{"compound": "MgAlCH", "space_group": "#123", "system": "-0.75% uniaxial strain parallel to [110]", "method": "RPBE", "lowest Γ-point phonon frequency excluding acoustic modes (imaginary reported as negative) [1/cm]": 191.8}
{"compound": "CdI2-type hafnium diselenide", "system": "+1.6% biaxial strain in (0001), no Poisson relaxation", "method": "optB88-vdW", "lowest Γ-point phonon frequency excluding acoustic modes (imaginary reported as negative) [1/cm]": 86.38}
{"compound": "ZrNiSi2", "space_group": "#123", "method": "PET-OMat-S (machine-learned potential)", "lowest Γ-point phonon frequency excluding acoustic modes (imaginary reported as negative) [1/cm]": -82.35}
{"compound": "InBP2", "space_group": "#115", "method": "PBEsol", "lowest Γ-point phonon frequency excluding acoustic modes (imaginary reported as negative) [1/cm]": 113.3}
{"compound": "CsPbBr2Cl", "space_group": "#123", "method": "AM05", "lowest Γ-point phonon frequency excluding acoustic modes (imaginary reported as negative) [1/cm]": -40.88}
{"compound": "B2 ruthenium aluminide", "space_group": "#221", "system": "+1.2% uniaxial strain parallel to [110]", "method": "PBE", "lowest Γ-point phonon frequency excluding acoustic modes (imaginary reported as negative) [1/cm]": 295.5}
{"compound": "HfTiN2", "space_group": "P4/mmm", "system": "-1.6% uniaxial strain along [110]", "method": "PBEsol", "lowest Γ-point phonon frequency excluding acoustic modes (imaginary reported as negative) [1/cm]": 203.1}
{"compound": "Ba2SrTi3O9", "space_group": "Amm2", "method": "MACE-MPA-0 (machine-learned potential)", "lowest Γ-point phonon frequency excluding acoustic modes (imaginary reported as negative) [1/cm]": -95.58}
{"compound": "Hf2CN", "space_group": "#123", "system": "-2.4% (001) biaxial strain", "method": "PET-MAD-S 1.6 (machine-learned potential)", "lowest Γ-point phonon frequency excluding acoustic modes (imaginary reported as negative) [1/cm]": 139.1}
{"compound": "PtCuNi", "space_group": "#216", "method": "PET-OMat-S (machine-learned potential)", "lowest Γ-point phonon frequency excluding acoustic modes (imaginary reported as negative) [1/cm]": 139.6}
{"compound": "zinc blende indium phosphide", "space_group": "#216", "system": "+2% (001) biaxial strain", "method": "PBE+D3(BJ)", "lowest Γ-point phonon frequency excluding acoustic modes (imaginary reported as negative) [1/cm]": 288.0}
{"compound": "Zn7S6Se", "space_group": "R3m", "method": "SevenNet-l3i5 (machine-learned potential)", "lowest Γ-point phonon frequency excluding acoustic modes (imaginary reported as negative) [1/cm]": 33.17}
{"compound": "GeSi3O8", "space_group": "#71", "system": "under 8 GPa", "method": "rigid-ion Morse (force field)", "lowest Γ-point phonon frequency excluding acoustic modes (imaginary reported as negative) [1/cm]": 241.3}
{"compound": "Ga2TeSe", "space_group": "#160", "system": "-2.25% biaxial strain in (0001), no Poisson relaxation", "method": "PBEsol+D3", "lowest Γ-point phonon frequency excluding acoustic modes (imaginary reported as negative) [1/cm]": 50.89}
{"compound": "scrutinyite-type tin dioxide", "method": "PBEsol", "lowest Γ-point phonon frequency excluding acoustic modes (imaginary reported as negative) [1/cm]": 135.5}
{"compound": "anatase titanium dioxide", "system": "+2% biaxial strain in (001), no Poisson relaxation", "method": "PET-OMat-S (machine-learned potential)", "lowest Γ-point phonon frequency excluding acoustic modes (imaginary reported as negative) [1/cm]": -54.61}
{"compound": "AuCl", "space_group": "P63mc", "method": "PET-MAD-S 1.6+D3(BJ) (machine-learned potential)", "lowest Γ-point phonon frequency excluding acoustic modes (imaginary reported as negative) [1/cm]": -75.29}
{"compound": "moncheite (platinum ditelluride)", "method": "rev-vdW-DF2", "lowest Γ-point phonon frequency excluding acoustic modes (imaginary reported as negative) [1/cm]": 106.8}
{"compound": "GaSbTe3", "space_group": "#160", "method": "LDA", "lowest Γ-point phonon frequency excluding acoustic modes (imaginary reported as negative) [1/cm]": 43.03}
{"compound": "Cs2RbBiH6", "space_group": "#225", "method": "PET-MAD-S 1.6 (machine-learned potential)", "lowest Γ-point phonon frequency excluding acoustic modes (imaginary reported as negative) [1/cm]": -79.18}
{"compound": "vacancy-ordered double perovskite Cs2PdI6", "system": "-2% uniaxial strain parallel to [110]", "method": "MACE-MPA-0 (machine-learned potential)", "lowest Γ-point phonon frequency excluding acoustic modes (imaginary reported as negative) [1/cm]": 21.00}
{"compound": "Ga2SeS", "space_group": "#187", "system": "-1% (0001) biaxial strain", "method": "PBE+D3(BJ)", "lowest Γ-point phonon frequency excluding acoustic modes (imaginary reported as negative) [1/cm]": 22.32}
{"compound": "yttrium orthoaluminate", "space_group": "#167", "system": "+2.25% (0001) biaxial strain", "method": "SevenNet-0+D3(BJ) (machine-learned potential)", "lowest Γ-point phonon frequency excluding acoustic modes (imaginary reported as negative) [1/cm]": 36.49}
{"compound": "alpha-Ti", "space_group": "P63/mmc", "system": "+0.8% biaxial strain in the (0001) plane", "method": "PET-MAD-S 1.6 (machine-learned potential)", "lowest Γ-point phonon frequency excluding acoustic modes (imaginary reported as negative) [1/cm]": 115.5}
{"compound": "D019 Ti3Ga", "space_group": "#194", "system": "-0.75% uniaxial strain parallel to [11-20]", "method": "PBEsol", "lowest Γ-point phonon frequency excluding acoustic modes (imaginary reported as negative) [1/cm]": 131.9}
{"compound": "TaW", "space_group": "#65", "system": "-1.5% uniaxial strain parallel to [010]", "method": "MACE-MPA-0 (machine-learned potential)", "lowest Γ-point phonon frequency excluding acoustic modes (imaginary reported as negative) [1/cm]": 127.8}
{"compound": "Ga2AlAs3", "space_group": "#44", "method": "CHGNet 0.3.0 (machine-learned potential)", "lowest Γ-point phonon frequency excluding acoustic modes (imaginary reported as negative) [1/cm]": 30.56}
{"compound": "Pb2ZrHfO6", "space_group": "R3m", "method": "SevenNet-l3i5 (machine-learned potential)", "lowest Γ-point phonon frequency excluding acoustic modes (imaginary reported as negative) [1/cm]": -71.34}
{"compound": "Ti4C3N", "space_group": "Pm-3m", "system": "-1.5% uniaxial strain along [001]", "method": "PBEsol", "lowest Γ-point phonon frequency excluding acoustic modes (imaginary reported as negative) [1/cm]": 290.8}
{"compound": "HfZrO4", "space_group": "P-4m2", "system": "-1.6% biaxial strain in the (001) plane", "method": "PBEsol", "lowest Γ-point phonon frequency excluding acoustic modes (imaginary reported as negative) [1/cm]": 121.7, "average high-frequency dielectric constant": 5.356}
{"compound": "AlBN2", "space_group": "#115", "system": "strained +3.6% in shear between [100] and [001]", "method": "PBEsol", "lowest Γ-point phonon frequency excluding acoustic modes (imaginary reported as negative) [1/cm]": 423.0, "average high-frequency dielectric constant": 4.870}
{"compound": "Sc4InN5", "space_group": "#71", "method": "PBEsol", "lowest Γ-point phonon frequency excluding acoustic modes (imaginary reported as negative) [1/cm]": 117.7}